DFT results

Q: What does DFT (r2SCAN) give for vacancy-compensated Ca-doped wurtzite GaN (Ca on 12.5% of cation sites, vacancies on 4.17% of N sites) (stress-free, Ga$_{42}$Ca$_6$N$_{46}$ SQS supercell, one configuration) (remark: not checked against measurements)?
A: The lattice constant a is 3.259 angstrom and the cell length c is 5.221 angstrom.

In the lab, VSi2 (P6222) shows a work function of 3.2 eV (298 K).
Q: What does optB88-vdW//rev-vdW-DF2 give for the (10-11) surface of VSi2 [P6222] (outer planes as cut: V/VSi/Si/Si2 at depths of 0.0/0.6/1.1/1.7 Å) (remark: not checked against measurements)?
A: The electron work function is 4.0 eV.

Q: What does r²SCAN+rVV10 give for the reaction Si-H + HCl → Si-Cl + H2 of one molecule with one Si-H bond in hydrogenated amorphous silicon carbonitride (SiCN:H) with 39% H (modelled as Si36N22C28H54) (at one 1.49 Å bond picked for a low transition state, with the attacked Si bonded to 1 H, 1 N and 2 C, and the leaving H to 1 Si, at the transition state) (remark: the glass is a bond-switching model)?
A: The magnitude of the imaginary frequency with all other glass atoms fixed is 478 1/cm, the Si–H distance (attacked atom to leaving atom) is 1.89 angstrom, the internuclear distance r between the attacked silicon and the chlorine of the attacking molecule is 3.03 angstrom, the interatomic distance between the reacting molecule's Cl and the migrating H is 1.94 angstrom and the H–H distance between the leaving and transferred atoms is 0.81 angstrom.

Task: estimate the DD-RSH-CAM result for interstitial Si in cristobalite-like germanium(IV) selenide [I$\bar{4}$2d, No. 122] (remark: a lower state may be missing; a charge may not be stable; this method missed its lab check).
Answer: (−/2−) thermodynamic transition level above the valence band edge 1.89 eV, (−/2−) thermodynamic transition level below the conduction band edge 0.98 eV, (2−/4−) thermodynamic transition level above the valence band edge 2.81 eV and (2−/4−) thermodynamic transition level below the conduction band edge 0.06 eV

Task: estimate the r²SCAN ΔSCF on r²SCAN+rVV10 geometries result for a surface Ru atom (bonded to 9 Ru, and to O of the adsorbate; 0.1 Å above the adsorbate-free surface's top heavy atom) beside intact adsorbed HCOOH on bare Ru(0001) (coverage 0.99 per nm²) (remark: at best metastable, as a reacted form is lower).
Answer: Ru 3d5/2 binding energy (referenced to the Fermi level, calibrated to one measured line) 279.85 eV, Ru 3d5/2 CLS relative to the substrate component -0.14 eV, initial-state contribution to the Ru 3d5/2 core-level shift relative to the substrate peak -0.10 eV and Ru 3d5/2 final-state shift vs. the substrate line -0.04 eV

Q: What does r²SCAN+rVV10 give for the etch step (*Si)2(*SiH)SiH + Cl2(g) → (*Si)2SiHCl + *SiHCl (Cl2 breaking the Si-Si dimer bond) on Si(100)-(2×1), with one H on each dimer atom (1.18 nm² cell)?
A: The ZPE correction to the activation energy from the adsorbed state is -0.01 eV, the change in zero-point energy from the separated reactants to the transition state is 0.00 eV, the ZPE correction to E$_{ads}$ before reaction is 0.01 eV and the ZPVE correction to ΔE$_{rxn}$ (product relative to separated reactants) is 0.06 eV.

Task: estimate the PW6B95-D3(BJ)//ωB97X-D3(BJ) result for the gas-phase abstraction TiCl4 + SiH3 → TiCl3 + SiH3Cl (remark: the same calculation in ωB97M-V missed its lab check on transition metals' reaction enthalpies).
Answer: ΔH$_{rxn}$ at 298 K -93.6 kJ/mol

Task: estimate the DFT (LDA) result for Ge-alloyed polar Pca2₁ ZrO$_2$ with Ge on 6.25% of cation sites ((001) film, ε$_{xx}$ = ε$_{yy}$ = +2%, single SQS cell (Zr$_{30}$Ge$_2$O$_{64}$)) (remark: not checked against measurements).
Answer: mean static relative permittivity at constant strain 28.2, through-thickness static dielectric constant at fixed strain 30.5, mean high-frequency relative permittivity 5.43, static dielectric constant along the long a axis at fixed strain 21.5, ε$_{22}$^S (static) 32.7 and ε$_{33}$^S (static, polar axis c) 30.5

Q: What does RPBE//rev-vdW-DF2 give for the CH$_3$NH* fragmentation step giving CH$_3$* + NH* on an W(110) slab?
A: The reaction barrier measured from the adsorbed reactant is 1.36 eV.

Q: What does LAK on r²SCAN geometries give for an H atom (neighbours Ga at 1.55 Å (which has 3 O); nearest O at 2.77 and 2.81 Å) at an O vacancy holding one H (charge -1; as H on metal; the missing O was bonded to 2 Ga and 2 Zn; nearest metals Ga at 1.8 Å, Zn at 2.6 Å, Zn at 2.8 Å, Zn at 3.3 Å and Zn at 3.4 Å) in a-Ga-Zn-O (cation ratio Ga:Zn = 1:2) (remark: such values missed their lab check, which had only other elements; a learned potential made the glass; metals trap two of the electrons, and in HSE06 such forms are almost never as stable as charge +1; includes a lasting rearrangement of the glass)?
A: The C_Q (e²qQ/h) of ²H is 0.083 MHz and the EFG tensor asymmetry is 0.04.

Q: What does RPBE//rev-vdW-DF2 give for the dissociation of adsorbed cyclo[C(CH$_2$CH$_3$)(SiH$_2$)CHCHCHCH] into adsorbed EtCp and SiH$_2$ on the Ni-terminated δ-Ni$_2$Si(100) surface (lattice parameters b < a < c)?
A: The reaction barrier measured from the adsorbed reactant is 1.00 eV.

Task: estimate the r²SCAN + Boltzmann transport with a constant mean free path result for Li$_5$In$_4$ [P$\bar{3}$m1, No. 164] (r2SCAN-optimized geometry) (remark: this method missed its lab check).
Answer: 295 K Hall concentration (unsigned, from the mean Hall coefficient) 0.822 ×10²² cm⁻³ and 295 K Hall mobility per nm of MFP 3.11 cm² V⁻¹ s⁻¹